DFT results

HSE06 gives CaAuZn2Pb (I4mm, tetragonal) a calculated band gap of 0.00 eV. r²SCAN gives AgAlO2 (P63/mmc) (-0.75% biaxial strain in the (11-20) plane) a cell length a of 2.867 Å, a lattice constant c of 12.17 Å, a density of 6.363 g/cm^3, a nearest-neighbor distance averaged over all atoms of 1.951 Å, a minimum distance from Al to its nearest neighbors of 1.903 Å and a maximum first-shell bond length around aluminum of 1.916 Å. Experiment gives unstrained AgAlO2 (2H, P63/mmc) a = 2.896, c = 12.219 Å (single crystal, X-ray diffraction). r²SCAN gives Ga5N2As3 (R3m, rhombohedral) (remark: without LO-TO splitting) a highest Γ-point phonon frequency of 599 cm^-1. HSE06 predicts that La4Pt4MgCd (C2/m) has a formation enthalpy of -1.04 eV per atom. BEEF-vdW gives LaSeO3Cl (P21/m, monoclinic) an atomic volume of 24.3 Å3/atom. r2SCAN+D3(BJ)-ATM gives ordered Sn0.75Ge0.25O2 (P-4m2, tetragonal) an atomic volume of 12.7 Å3/atom. HSE06 predicts that In2Ga3P4Sb (Cm, monoclinic) has a formation enthalpy of -0.36 eV per atom. r²SCAN predicts that Mg2SnGeN4 (Pc, monoclinic) has a harmonic average of the effective mass of holes over crystal directions of 0.562 m_0, a highest Γ-point phonon frequency of the simulation cell of 734.9 cm^-1 and a mixing energy relative to MgGeN2 and MgSnN2 in the Pna21 structure of 6.119 meV per atom. N12-SX gives AgBSe2 (Cc, monoclinic) a calculated band gap of 1.83 eV. LDA gives PbSn3Te2Se2 (Cmmm, orthorhombic) a B0 of 53 GPa. optPBE-vdW predicts that NaBaAs (P63/mmc, hexagonal) (remark: without LO-TO splitting) has a highest Γ-point phonon frequency of 167 cm^-1. r²SCAN gives Ag3SbO4 (P-43n, cubic) (-1% strain applied along the [110] axis) (remark: without LO-TO splitting) a highest Γ-point phonon frequency of 677 cm^-1. r²SCAN predicts that Al2CN2O2 (P63/mmc) has an atomic volume of 9.8 Å3/atom. r2SCAN+D3(BJ) gives In4Al2AsSb5 (P3m1, trigonal) ((0001)-plane biaxial strain: -2%) an atomic volume of 30.7 Å3/atom. r²SCAN gives TiWCrC3 (P3m1, trigonal) (at the lattice parameters of TiWTaC3) a nearest-neighbor distance averaged over all atoms of 2.171 Å and an avg. NN distance at the Cr site (6 neighbors) of 2.177 Å. SOGGA11 gives Hg2ZnSeTe2 (Imm2, orthorhombic) (uniaxial [100] strain of -3.6%, laterally clamped) an E_strained − E_unstrained of 9.145 meV per atom and a uniaxial stress σ (positive in tension) of -2.292 GPa. HSE06 predicts that CaMnTe2O8 (C2/m, monoclinic) has a density of 4.684 g/cm^3, a nearest-neighbor distance averaged over all atoms of 1.896 Å, a cell length a of 8.164 Å, a b of 6.135 Å, a lattice constant c of 6.788 Å and a lattice parameter β (conventional cell) of 94.16 °. SCAN+rVV10 predicts that Ca3Al4Sn2 (P-62m, hexagonal) (remark: doubtful) has an electronic density of states near the Fermi level (within about 0.2 eV) of 0.295 states/eV per atom. GGA-PBEsol predicts that zinc-blende CdTe (F-43m) (+3.38% shear strain between [001] and [110]) has a lowest Γ-point phonon frequency excluding acoustic modes (imaginary reported as negative) of 140.1 cm^-1. MACE-MPA-0 (machine-learned potential) gives Sr4AuGa (P4/mmm, tetragonal) an elastic constant C44 of 11.83 GPa, a Hill-averaged Poisson ratio of 0.244, a longitudinal sound speed in the polycrystalline material of 2.955 km/s, a shear sound speed (polycrystalline) of 1.720 km/s and a θD from elastic constants of 170.1 K. r²SCAN gives Al3BP3N (Pmm2, orthorhombic) a formation enthalpy of -0.50 eV per atom. PBEsol+D3(BJ)-ATM gives MgHfIrTl (F-43m) a conduction-band effective mass of 1.06 m_0. HSE06 predicts that Ir2GeSb (Pmc21) (remark: doubtful: it includes the strain energy of another functional's geometry) has a formation enthalpy of -0.43 eV per atom. r2SCAN+D3(BJ)-ATM predicts that SiO2 (I-42d) has a direction-averaged optical dielectric constant of 2.178, an orientationally averaged refractive index in the long-wavelength limit of 1.476 and an extraordinary minus ordinary refractive index of 0.004. In the lab, SiO2 (phase not stated) shows an electronic permittivity of 2.3 (from n squared). In the lab, SiO2 (quartz, P3121) shows a refractive index of 1.54 (at 633 nm) and a size of the birefringence of 0.009 (amethyst quartz).